Relaxed structures from a DFT study of La substituting for Hf at the (100) twin boundary in monoclinic HfO2

They can include metastable forms and reference structures, such as a clean host or a free molecule. Learned potentials proposed many of the starting structures, and made any amorphous part.

A periodic cell (Hf95LaO192, charge -1), relaxed in r2SCAN:
288
Lattice="10.3634 5.2949 0 0 10.5898 0 0 0 30.2967" pbc="T T T"
O 1.293 1.293 0.23
O 1.267 3.936 0.248
O 1.301 6.583 0.245
O 6.477 6.591 0.247
O 1.272 9.224 0.231
O 6.451 9.241 0.243
O 6.485 11.889 0.246
O 6.449 3.943 0.255
Hf 2.793 2.637 1.121
Hf 4.955 5.29 1.125
Hf 10.133 5.279 1.095
Hf 2.799 7.933 1.106
Hf 7.96 7.945 1.111
Hf 4.966 10.591 1.127
Hf 10.142 10.588 1.124
Hf 7.973 13.234 1.135
O 3.436 4.373 2.139
O 9.451 6.994 2.14
O 3.464 9.642 2.142
O 4.292 7.004 2.167
O 8.654 9.641 2.172
O 4.305 12.306 2.166
O 9.473 12.299 2.175
O 8.632 14.947 2.172
O 1.721 2.587 2.847
O 0.871 5.266 2.846
O 1.708 7.893 2.844
O 6.874 7.907 2.846
O 0.891 10.552 2.755
O 6.076 10.557 2.834
O 6.034 5.249 2.863
O 6.888 13.192 2.869
Hf 0.168 1.7 3.857
Hf 7.529 4.344 3.923
Hf 2.375 4.362 3.908
Hf 0.216 6.991 3.923
Hf 5.38 7 3.921
Hf 2.365 9.625 3.881
Hf 7.551 9.64 3.913
Hf 5.382 12.29 3.93
O 3.998 3.106 4.701
O 3.925 10.83 4.69
O 8.973 5.632 4.782
O 3.828 5.669 4.794
O 3.914 8.264 4.782
O 9.043 8.264 4.768
O 9.036 10.931 4.78
O 9.105 13.578 4.783
O 1.181 10.943 5.13
O 1.123 3.206 5.175
O 1.338 5.785 5.306
O 6.495 5.776 5.305
O 1.254 8.39 5.305
O 6.435 8.408 5.305
O 6.547 11.056 5.297
O 6.454 13.707 5.34
La 2.714 1.708 6.229
Hf 4.952 4.441 6.185
Hf 2.808 7.073 6.175
Hf 7.989 7.052 6.177
Hf 5 9.695 6.192
Hf 10.125 9.726 6.174
Hf 7.983 12.366 6.186
Hf 10.14 14.995 6.157
O 9.571 6.211 7.192
O 4.39 6.269 7.202
O 8.622 8.828 7.213
O 3.413 8.884 7.196
O 4.559 11.443 7.229
O 9.531 11.501 7.21
O 8.617 14.139 7.223
O 3.455 3.718 7.322
O 0.838 4.393 7.94
O 6.043 4.404 7.949
O 1.759 7.05 7.949
O 0.865 9.717 7.915
O 6.983 7.006 7.967
O 6.047 9.611 7.982
O 6.993 12.312 7.983
O 1.752 1.77 8.252
Hf 0.183 0.857 9.015
Hf 2.376 3.57 9.034
Hf 0.223 6.168 8.964
Hf 5.412 6.173 8.968
Hf 2.377 8.827 8.965
Hf 7.583 8.794 8.984
Hf 5.432 11.44 8.995
Hf 7.556 14.104 8.972
O 3.937 7.476 9.844
O 3.847 10.117 9.846
O 3.96 2.183 9.875
O 3.866 4.843 9.892
O 9.018 4.79 9.866
O 9.112 7.448 9.87
O 9.042 10.103 9.854
O 9.132 12.747 9.859
O 6.52 4.944 10.384
O 1.339 4.97 10.379
O 1.27 7.603 10.37
O 6.443 7.584 10.379
O 1.329 10.233 10.377
O 6.541 10.225 10.396
O 6.464 12.892 10.39
O 1.25 2.327 10.542
Hf 4.982 3.592 11.242
Hf 7.981 6.226 11.247
Hf 2.822 6.253 11.239
Hf 4.972 8.89 11.226
Hf 8.003 11.531 11.234
Hf 2.8 11.552 11.224
Hf 10.157 14.167 11.238
Hf 10.148 8.886 11.263
O 3.473 2.7 12.307
O 4.32 5.348 12.308
O 9.507 5.344 12.287
O 3.464 7.998 12.288
O 8.631 7.991 12.295
O 4.323 10.644 12.279
O 9.506 10.65 12.302
O 8.646 13.285 12.294
O 1.745 0.916 13
O 0.865 3.584 13.016
O 6.061 3.579 12.991
O 1.728 6.229 12.984
O 6.908 6.221 12.992
O 0.872 8.868 12.986
O 6.048 8.867 12.983
O 6.911 11.518 12.983
Hf 2.384 2.652 14.028
Hf 0.221 5.307 14.037
Hf 5.397 5.299 14.034
Hf 2.383 7.95 14.027
Hf 7.559 7.95 14.03
Hf 0.22 10.598 14.023
Hf 5.395 10.596 14.015
Hf 7.565 13.241 14.027
O 3.874 4.004 14.901
O 3.905 6.654 14.897
O 9.087 6.654 14.893
O 3.872 9.301 14.892
O 9.053 9.303 14.896
O 3.907 11.945 14.898
O 9.087 11.949 14.899
O 9.056 14.596 14.894
O 1.313 1.361 15.441
O 6.465 4.004 15.442
O 1.317 6.657 15.438
O 6.496 6.654 15.44
O 1.282 9.302 15.436
O 6.462 9.302 15.434
O 6.495 11.948 15.434
O 1.283 4.011 15.453
Hf 4.972 2.652 16.288
Hf 2.807 5.301 16.291
Hf 7.989 5.302 16.286
Hf 4.97 7.951 16.287
Hf 10.153 7.951 16.286
Hf 2.806 10.597 16.285
Hf 7.986 10.597 16.286
Hf 10.152 13.246 16.287
O 3.467 3.58 17.348
O 4.312 6.228 17.345
O 9.492 6.228 17.344
O 3.464 8.875 17.343
O 8.645 8.874 17.344
O 4.309 11.522 17.346
O 9.492 11.522 17.344
O 8.648 14.171 17.345
O 0.861 2.7 18.039
O 1.732 5.349 18.04
O 6.912 5.346 18.037
O 0.862 7.994 18.037
O 6.043 7.994 18.037
O 1.73 10.641 18.036
O 6.911 10.641 18.036
O 6.046 13.286 18.037
Hf 0.217 0.942 19.075
Hf 2.373 3.589 19.077
Hf 0.216 6.237 19.076
Hf 5.399 6.236 19.076
Hf 2.373 8.884 19.075
Hf 7.555 8.884 19.075
Hf 5.399 11.531 19.077
Hf 7.555 14.179 19.076
O 3.844 2.301 19.942
O 3.927 4.949 19.944
O 9.108 4.95 19.943
O 3.844 7.596 19.942
O 9.025 7.596 19.942
O 3.926 10.244 19.943
O 9.108 10.244 19.942
O 9.025 12.892 19.942
O 1.334 2.162 20.467
O 1.253 4.809 20.467
O 6.436 4.809 20.466
O 1.334 7.457 20.467
O 6.516 7.457 20.467
O 1.254 10.104 20.465
O 6.435 10.104 20.466
O 6.516 12.752 20.467
Hf 4.962 3.522 21.328
Hf 2.805 6.169 21.328
Hf 7.988 6.169 21.328
Hf 4.962 8.816 21.328
Hf 10.143 8.816 21.328
Hf 2.806 11.463 21.329
Hf 7.987 11.464 21.328
Hf 10.144 14.112 21.328
O 3.445 4.408 22.365
O 8.626 4.408 22.365
O 4.321 7.056 22.365
O 9.503 7.056 22.365
O 3.444 9.703 22.365
O 8.626 9.703 22.364
O 4.321 12.351 22.365
O 9.503 12.351 22.365
O 1.729 0.889 23.072
O 0.854 3.536 23.072
O 6.036 3.536 23.073
O 1.729 6.184 23.073
O 6.91 6.184 23.072
O 0.854 8.831 23.073
O 6.035 8.831 23.073
O 6.911 11.479 23.072
Hf 0.212 1.776 24.113
Hf 2.369 4.423 24.112
Hf 7.55 4.424 24.112
Hf 0.212 7.071 24.113
Hf 5.394 7.07 24.113
Hf 2.369 9.718 24.112
Hf 7.551 9.718 24.112
Hf 5.394 12.366 24.113
O 3.841 3.135 24.971
O 3.919 5.783 24.972
O 9.101 5.784 24.972
O 3.841 8.43 24.97
O 9.023 8.431 24.97
O 3.921 11.078 24.97
O 9.101 11.078 24.971
O 9.022 13.725 24.97
O 1.331 2.997 25.495
O 1.247 5.643 25.495
O 6.428 5.642 25.494
O 1.331 8.291 25.496
O 6.513 8.29 25.495
O 1.247 10.938 25.494
O 6.43 10.938 25.494
O 6.513 13.586 25.495
Hf 2.802 1.709 26.365
Hf 4.957 4.355 26.366
Hf 2.8 7.002 26.365
Hf 7.982 7.003 26.366
Hf 4.958 9.651 26.363
Hf 10.139 9.651 26.364
Hf 7.982 12.298 26.364
Hf 10.138 14.947 26.364
O 4.314 2.597 27.402
O 3.444 5.245 27.402
O 8.623 5.244 27.401
O 4.312 7.894 27.399
O 9.492 7.896 27.399
O 3.445 10.541 27.399
O 8.629 10.544 27.403
O 9.494 13.188 27.399
O 1.708 1.718 28.088
O 0.865 4.364 28.093
O 6.046 4.363 28.095
O 1.709 7.01 28.094
O 6.886 7.01 28.091
O 0.862 9.66 28.091
O 6.05 9.659 28.091
O 6.891 12.308 28.093
Hf 0.202 2.643 29.154
Hf 2.369 5.285 29.156
Hf 7.547 5.292 29.154
Hf 0.203 7.933 29.151
Hf 5.383 7.941 29.151
Hf 2.369 10.585 29.151
Hf 7.552 10.591 29.154
Hf 5.385 13.235 29.158
O 3.861 3.936 29.996
O 3.893 6.585 30.003
O 9.065 6.591 29.986
O 3.861 9.23 29.992
O 9.039 9.236 30.005
O 3.893 11.879 30.006
O 9.076 11.882 30.011
O 9.035 14.521 30.002

A periodic cell (Hf95LaO192, charge -1), relaxed in r2SCAN:
288
Lattice="10.3634 5.2949 0 0 10.5898 0 0 0 30.2967" pbc="T T T"
O 1.318 1.299 0.243
O 1.284 3.946 0.246
O 6.477 3.94 0.23
O 6.502 6.584 0.248
O 1.292 9.238 0.247
O 6.468 9.23 0.245
O 6.498 11.872 0.231
O 1.32 6.591 0.255
Hf 2.804 2.649 1.127
Hf 4.976 5.284 1.121
Hf 10.173 5.298 1.111
Hf 2.814 7.937 1.125
Hf 7.991 7.941 1.124
Hf 4.971 10.58 1.106
Hf 10.159 10.586 1.135
Hf 8 13.222 1.095
O 4.334 7.021 2.139
O 4.306 12.289 2.142
O 8.682 14.937 2.14
O 3.465 4.364 2.166
O 9.479 6.993 2.172
O 3.477 9.651 2.167
O 8.66 9.651 2.175
O 9.501 12.3 2.172
O 1.694 2.614 2.834
O 6.048 5.235 2.847
O 6.899 7.914 2.846
O 6.061 10.541 2.844
O 0.896 10.554 2.846
O 6.879 13.199 2.755
O 0.882 5.25 2.869
O 1.736 7.896 2.863
Hf 0.218 1.698 3.913
Hf 2.388 4.347 3.93
Hf 7.601 4.348 3.857
Hf 0.241 6.992 3.923
Hf 5.395 7.01 3.908
Hf 2.389 9.648 3.921
Hf 7.554 9.638 3.923
Hf 5.404 12.272 3.881
O 3.845 2.888 4.69
O 3.771 5.753 4.701
O 9.089 5.617 4.768
O 3.942 8.316 4.794
O 9.097 8.284 4.78
O 3.856 10.911 4.782
O 9.028 10.931 4.783
O 9.16 13.575 4.782
O 6.588 13.591 5.13
O 6.647 5.853 5.175
O 1.223 3.114 5.297
O 1.315 5.765 5.34
O 1.275 8.424 5.305
O 6.432 8.432 5.306
O 6.515 11.038 5.305
O 1.334 11.056 5.305
Hf 2.77 1.752 6.192
La 5.056 4.355 6.229
Hf 2.818 7.088 6.185
Hf 8.008 7.078 6.174
Hf 4.962 9.72 6.175
Hf 10.15 9.718 6.186
Hf 7.993 12.348 6.157
Hf 10.144 14.994 6.176
O 3.211 3.501 7.229
O 9.511 6.181 7.213
O 3.38 8.916 7.202
O 8.601 8.854 7.21
O 4.357 11.532 7.196
O 9.516 11.492 7.223
O 8.562 14.153 7.192
O 4.314 6.366 7.322
O 6.931 7.04 7.94
O 1.727 7.051 7.949
O 6.011 9.698 7.949
O 6.904 12.365 7.915
O 1.723 1.669 7.982
O 0.776 4.37 7.983
O 0.787 9.653 7.967
O 6.017 4.418 8.252
Hf 0.186 0.852 8.984
Hf 2.337 3.498 8.995
Hf 0.214 6.161 8.972
Hf 5.393 6.218 9.034
Hf 2.358 8.821 8.968
Hf 7.546 8.816 8.964
Hf 5.392 11.474 8.965
Hf 7.587 14.094 9.015
O 3.923 2.174 9.846
O 3.833 10.124 9.844
O 3.81 4.83 9.875
O 9.021 4.8 9.87
O 3.904 7.49 9.892
O 9.091 7.456 9.853
O 9.001 10.1 9.859
O 9.115 12.732 9.866
O 1.229 2.282 10.396
O 1.306 4.949 10.39
O 1.25 7.592 10.384
O 6.43 7.618 10.379
O 1.327 10.231 10.379
O 6.499 10.25 10.37
O 6.44 12.881 10.377
O 6.52 4.974 10.542
Hf 4.97 3.61 11.224
Hf 2.788 6.24 11.242
Hf 4.947 8.901 11.239
Hf 10.13 8.884 11.234
Hf 2.797 11.538 11.226
Hf 7.976 11.52 11.238
Hf 10.152 14.169 11.247
Hf 7.985 6.239 11.263
O 3.446 2.701 12.279
O 4.296 5.348 12.307
O 9.502 5.343 12.295
O 3.45 7.996 12.308
O 8.627 8.003 12.302
O 4.306 10.645 12.288
O 9.487 10.638 12.294
O 8.626 13.287 12.287
O 1.721 0.925 12.983
O 0.858 3.576 12.983
O 6.024 3.564 13
O 1.708 6.227 12.991
O 6.905 6.232 13.016
O 0.861 8.868 12.992
O 6.041 8.876 12.984
O 6.897 11.516 12.986
Hf 2.375 2.654 14.015
Hf 0.205 5.298 14.027
Hf 5.385 5.299 14.028
Hf 2.373 7.947 14.034
Hf 7.548 7.955 14.037
Hf 0.21 10.598 14.03
Hf 5.386 10.598 14.027
Hf 7.549 13.245 14.023
O 3.862 4.003 14.898
O 3.895 6.652 14.901
O 9.08 6.655 14.896
O 3.865 9.301 14.897
O 9.046 9.302 14.899
O 3.897 11.948 14.892
O 9.077 11.949 14.894
O 9.046 14.596 14.893
O 1.308 1.359 15.434
O 1.274 4.005 15.434
O 6.456 4.008 15.441
O 1.304 6.651 15.442
O 1.274 9.302 15.44
O 6.453 9.305 15.438
O 6.487 11.949 15.436
O 6.487 6.658 15.453
Hf 4.964 2.655 16.285
Hf 2.798 5.299 16.288
Hf 7.98 5.303 16.286
Hf 4.963 7.949 16.291
Hf 10.148 7.949 16.286
Hf 2.799 10.598 16.287
Hf 7.981 10.598 16.287
Hf 10.144 13.244 16.286
O 3.46 3.58 17.346
O 4.302 6.228 17.348
O 9.488 6.227 17.344
O 3.458 8.876 17.345
O 8.641 8.874 17.344
O 4.306 11.522 17.343
O 9.485 11.523 17.345
O 8.641 14.17 17.344
O 0.859 2.698 18.036
O 1.723 5.344 18.037
O 6.909 5.347 18.039
O 0.857 7.994 18.037
O 6.037 7.996 18.04
O 1.726 10.642 18.037
O 6.907 10.641 18.037
O 6.04 13.289 18.036
Hf 0.214 0.942 19.075
Hf 2.371 3.589 19.077
Hf 0.214 6.237 19.076
Hf 5.396 6.236 19.077
Hf 2.37 8.884 19.076
Hf 7.553 8.884 19.076
Hf 5.396 11.532 19.075
Hf 7.553 14.179 19.075
O 3.843 2.301 19.943
O 3.925 4.949 19.942
O 9.108 4.949 19.942
O 3.843 7.597 19.944
O 9.025 7.597 19.942
O 3.926 10.244 19.942
O 9.107 10.244 19.942
O 9.025 12.892 19.943
O 1.334 2.162 20.466
O 1.254 4.81 20.467
O 6.436 4.809 20.467
O 1.334 7.456 20.466
O 6.516 7.456 20.467
O 1.254 10.104 20.467
O 6.436 10.105 20.467
O 6.516 12.751 20.465
Hf 4.964 3.521 21.329
Hf 2.808 6.169 21.328
Hf 7.989 6.169 21.328
Hf 4.964 8.816 21.328
Hf 10.146 8.816 21.328
Hf 2.808 11.464 21.328
Hf 7.989 11.464 21.328
Hf 10.145 14.111 21.328
O 3.448 4.409 22.365
O 8.63 4.408 22.365
O 4.325 7.056 22.365
O 9.507 7.056 22.365
O 3.449 9.703 22.365
O 8.63 9.703 22.365
O 4.325 12.35 22.365
O 9.507 12.351 22.365
O 1.734 0.888 23.073
O 0.859 3.536 23.072
O 6.041 3.536 23.072
O 1.734 6.183 23.073
O 6.916 6.183 23.072
O 0.859 8.831 23.072
O 6.041 8.831 23.073
O 6.916 11.478 23.073
Hf 0.219 1.776 24.112
Hf 2.375 4.423 24.113
Hf 7.557 4.423 24.113
Hf 0.22 7.071 24.112
Hf 5.401 7.071 24.112
Hf 2.376 9.718 24.113
Hf 7.557 9.718 24.113
Hf 5.401 12.366 24.112
O 3.849 3.135 24.97
O 3.928 5.783 24.971
O 9.11 5.783 24.97
O 3.85 8.43 24.972
O 9.031 8.431 24.971
O 3.929 11.077 24.97
O 9.111 11.078 24.97
O 9.032 13.726 24.972
O 1.34 2.995 25.494
O 1.257 5.643 25.495
O 6.438 5.644 25.495
O 1.342 8.29 25.494
O 6.522 8.29 25.495
O 1.257 10.938 25.495
O 6.439 10.938 25.496
O 6.522 13.585 25.494
Hf 2.812 1.709 26.363
Hf 4.968 4.356 26.365
Hf 2.813 7.002 26.366
Hf 7.994 7.003 26.364
Hf 4.969 9.649 26.365
Hf 10.151 9.651 26.364
Hf 7.995 12.299 26.364
Hf 10.151 14.945 26.366
O 4.325 2.599 27.399
O 3.455 5.245 27.402
O 8.641 5.248 27.399
O 4.325 7.893 27.402
O 9.505 7.896 27.403
O 3.457 10.541 27.4
O 8.639 10.541 27.399
O 9.51 13.187 27.401
O 1.719 1.717 28.091
O 0.879 4.366 28.093
O 6.062 4.365 28.088
O 1.724 7.01 28.095
O 6.904 7.012 28.093
O 0.884 9.657 28.091
O 6.06 9.657 28.094
O 6.907 12.307 28.091
Hf 0.218 2.649 29.154
Hf 2.384 5.292 29.158
Hf 7.567 5.29 29.154
Hf 0.223 7.939 29.154
Hf 5.401 7.933 29.156
Hf 2.386 10.588 29.151
Hf 7.566 10.581 29.151
Hf 5.4 13.232 29.151
O 3.877 3.937 30.006
O 3.908 6.584 29.996
O 9.094 6.589 30.005
O 3.877 9.232 30.003
O 9.057 9.234 30.011
O 3.908 11.878 29.992
O 9.098 11.874 30.002
O 9.068 14.534 29.986

A periodic cell (Hf95LaO192, charge -1), relaxed in r2SCAN:
288
Lattice="10.3634 5.2949 0 0 10.5898 0 0 0 30.2967" pbc="T T T"
O 1.304 1.291 0.248
O 6.455 9.23 0.25
O 1.271 3.94 0.251
O 6.455 3.936 0.256
O 1.306 6.584 0.256
O 6.486 6.584 0.255
O 1.274 9.232 0.251
O 6.489 11.877 0.253
Hf 2.794 2.643 1.121
Hf 4.958 5.287 1.125
Hf 10.145 5.291 1.114
Hf 2.795 7.935 1.122
Hf 7.977 7.939 1.121
Hf 4.957 10.578 1.111
Hf 10.147 10.584 1.134
Hf 7.983 13.23 1.118
O 3.433 4.379 2.148
O 4.314 12.301 2.132
O 4.306 7.017 2.162
O 9.481 7.011 2.158
O 3.45 9.656 2.164
O 8.63 9.662 2.165
O 9.494 12.313 2.166
O 8.633 14.959 2.156
O 1.705 2.595 2.842
O 0.858 10.537 2.84
O 6.036 10.53 2.846
O 0.855 5.241 2.869
O 6.035 5.246 2.862
O 1.715 7.887 2.86
O 6.896 7.895 2.855
O 6.911 13.189 2.853
Hf 0.197 1.703 3.906
Hf 2.378 4.333 3.925
Hf 7.561 4.364 3.902
Hf 0.206 6.995 3.923
Hf 5.385 7.013 3.911
Hf 2.356 9.632 3.909
Hf 7.539 9.649 3.914
Hf 5.394 12.294 3.885
O 3.929 2.969 4.607
O 9.022 5.646 4.765
O 3.849 5.652 4.771
O 3.908 8.282 4.779
O 9.078 8.289 4.759
O 3.839 10.915 4.769
O 9.001 10.956 4.753
O 9.099 13.597 4.769
O 1.219 3.113 5.274
O 1.332 5.769 5.302
O 6.524 5.8 5.282
O 1.242 8.409 5.305
O 6.41 8.433 5.29
O 1.313 11.043 5.257
O 6.5 11.077 5.295
O 6.43 13.733 5.279
Hf 2.803 1.725 6.114
Hf 4.996 4.439 6.133
Hf 2.801 7.059 6.183
Hf 7.986 7.077 6.176
Hf 4.955 9.717 6.185
Hf 10.11 9.74 6.153
Hf 7.959 12.386 6.165
Hf 10.13 15.007 6.181
O 3.426 3.525 6.897
O 4.314 6.168 7.233
O 9.499 6.187 7.2
O 3.419 8.835 7.199
O 8.549 8.868 7.166
O 4.34 11.493 7.208
O 9.495 11.569 7.167
O 8.559 14.175 7.182
O 1.724 1.577 7.827
O 0.62 4.442 7.92
O 6.926 7.042 7.926
O 0.789 9.617 7.946
O 6.01 9.679 7.939
O 6.92 12.352 7.936
O 5.971 4.38 7.957
O 1.766 7.001 7.952
La 2.465 3.588 8.92
Hf 0.227 0.855 8.964
Hf 0.179 6.191 8.956
Hf 5.402 6.185 8.992
Hf 2.371 8.813 8.974
Hf 7.56 8.815 8.963
Hf 5.417 11.455 8.975
Hf 7.553 14.129 8.972
O 9.047 4.815 9.844
O 3.924 7.495 9.844
O 9.088 7.474 9.808
O 3.841 10.101 9.843
O 9.107 12.772 9.843
O 8.996 10.124 9.852
O 4.056 2.09 9.974
O 3.997 4.942 10.019
O 1.181 2.19 10.448
O 6.569 4.959 10.367
O 1.265 7.622 10.367
O 6.437 7.603 10.366
O 1.351 10.217 10.355
O 6.506 10.25 10.369
O 6.499 12.917 10.381
O 1.254 5.056 10.459
Hf 8.013 6.247 11.226
Hf 4.963 8.895 11.226
Hf 10.161 8.891 11.218
Hf 2.804 11.523 11.241
Hf 7.991 11.54 11.236
Hf 10.162 14.181 11.228
Hf 5.011 3.596 11.292
Hf 2.813 6.261 11.268
O 3.458 2.709 12.301
O 9.508 5.342 12.286
O 3.47 7.993 12.304
O 8.654 7.989 12.28
O 4.308 10.62 12.303
O 9.467 10.624 12.315
O 8.668 13.274 12.302
O 4.289 5.335 12.394
O 1.743 0.923 13.01
O 0.874 3.58 12.983
O 6.091 3.597 13.009
O 1.715 6.244 13.007
O 6.91 6.234 12.977
O 0.886 8.882 12.981
O 6.069 8.882 12.974
O 6.888 11.54 12.976
Hf 2.386 2.659 14.028
Hf 0.213 5.295 14.022
Hf 7.569 7.947 14.013
Hf 2.38 7.954 14.043
Hf 0.223 10.597 14.024
Hf 5.401 10.593 14.025
Hf 7.582 13.236 14.038
Hf 5.409 5.312 14.054
O 3.886 4.003 14.919
O 9.093 6.648 14.894
O 3.907 6.662 14.918
O 3.878 9.303 14.904
O 9.057 9.292 14.903
O 3.912 11.95 14.901
O 9.091 11.94 14.906
O 9.065 14.59 14.902
O 1.318 1.36 15.449
O 1.286 4.007 15.439
O 6.508 6.66 15.444
O 1.286 9.301 15.442
O 6.466 9.299 15.435
O 6.504 11.945 15.441
O 6.477 4 15.459
O 1.317 6.656 15.454
Hf 4.977 2.653 16.292
Hf 2.81 5.301 16.295
Hf 7.996 5.3 16.291
Hf 10.157 7.946 16.287
Hf 4.976 7.953 16.294
Hf 2.81 10.601 16.289
Hf 7.991 10.59 16.292
Hf 10.159 13.24 16.294
O 3.471 3.578 17.358
O 4.316 6.226 17.355
O 9.496 6.228 17.35
O 3.47 8.876 17.352
O 8.652 8.873 17.353
O 4.314 11.522 17.352
O 9.492 11.522 17.355
O 8.656 14.171 17.355
O 0.865 2.699 18.044
O 1.734 5.345 18.046
O 6.92 5.347 18.045
O 0.867 7.992 18.046
O 6.048 7.992 18.046
O 1.735 10.64 18.043
O 6.914 10.637 18.042
O 6.05 13.285 18.046
Hf 0.222 0.941 19.08
Hf 2.377 3.587 19.081
Hf 0.221 6.235 19.082
Hf 5.404 6.234 19.081
Hf 2.379 8.884 19.08
Hf 7.56 8.882 19.081
Hf 5.404 11.53 19.081
Hf 7.561 14.178 19.08
O 3.848 7.595 19.95
O 3.848 2.299 19.951
O 3.932 4.948 19.952
O 9.114 4.949 19.951
O 9.03 7.595 19.95
O 3.932 10.243 19.951
O 9.113 10.243 19.951
O 9.029 12.89 19.951
O 1.337 2.16 20.474
O 1.258 4.808 20.475
O 6.441 4.807 20.474
O 1.338 7.456 20.475
O 6.52 7.455 20.476
O 1.26 10.103 20.474
O 6.441 10.103 20.474
O 6.52 12.75 20.476
Hf 4.966 3.52 21.333
Hf 2.81 6.167 21.333
Hf 7.992 6.167 21.333
Hf 4.966 8.815 21.333
Hf 10.148 8.815 21.333
Hf 2.81 11.462 21.333
Hf 7.992 11.463 21.334
Hf 10.149 14.11 21.333
O 3.45 4.407 22.373
O 4.325 7.055 22.373
O 9.507 7.055 22.373
O 3.45 9.702 22.373
O 8.632 9.702 22.373
O 4.325 12.35 22.373
O 9.507 12.35 22.373
O 8.632 14.997 22.373
O 1.734 0.887 23.08
O 0.858 3.534 23.08
O 6.039 3.535 23.081
O 1.734 6.183 23.081
O 6.916 6.182 23.08
O 0.858 8.83 23.081
O 6.039 8.829 23.081
O 6.916 11.477 23.081
Hf 0.217 1.774 24.117
Hf 2.373 4.422 24.117
Hf 7.554 4.422 24.117
Hf 0.217 7.069 24.117
Hf 5.399 7.069 24.117
Hf 2.373 9.717 24.117
Hf 7.555 9.716 24.117
Hf 5.399 12.364 24.118
O 3.845 3.134 24.978
O 3.925 5.781 24.98
O 9.106 5.782 24.98
O 3.845 8.428 24.979
O 9.026 8.428 24.978
O 3.925 11.076 24.978
O 9.107 11.076 24.979
O 9.026 13.723 24.979
O 1.335 2.994 25.503
O 1.252 5.641 25.503
O 6.434 5.641 25.503
O 1.335 8.289 25.504
O 6.516 8.289 25.504
O 1.252 10.936 25.502
O 6.434 10.936 25.503
O 6.517 13.584 25.503
Hf 2.805 1.706 26.369
Hf 4.962 4.354 26.37
Hf 2.805 7.001 26.37
Hf 7.987 7.001 26.37
Hf 4.962 9.649 26.369
Hf 10.143 9.649 26.368
Hf 7.987 12.296 26.37
Hf 10.143 14.944 26.369
O 4.318 2.596 27.407
O 3.449 5.244 27.409
O 8.63 5.244 27.409
O 4.316 7.891 27.408
O 9.496 7.894 27.408
O 3.446 10.537 27.405
O 8.632 10.54 27.409
O 9.499 13.186 27.408
O 1.711 1.715 28.097
O 0.869 4.363 28.099
O 6.05 4.362 28.101
O 1.715 7.01 28.102
O 6.894 7.009 28.1
O 0.867 9.657 28.1
O 6.05 9.658 28.101
O 6.897 12.306 28.101
Hf 0.207 2.643 29.157
Hf 2.373 5.288 29.16
Hf 7.553 5.289 29.159
Hf 0.208 7.934 29.159
Hf 5.39 7.934 29.158
Hf 2.372 10.584 29.154
Hf 7.556 10.583 29.159
Hf 5.389 13.229 29.159
O 3.865 3.935 30.004
O 3.896 6.583 30.009
O 9.076 6.586 30.003
O 3.862 9.228 30.007
O 9.046 9.232 30.011
O 3.896 11.875 29.992
O 9.08 11.879 30.011
O 9.046 14.525 30.005
